Calculated properties

r2SCAN+rVV10 run on Cs2CuPuBr6 [C2/m] finished: saturation magnetization = 0.17 T
r2SCAN+rVV10 run on TiSe2 [R-3m] finished: interband imaginary permittivity ε″ at 3 eV = 5.2, interband imaginary permittivity ε″ at 5 eV = 7.4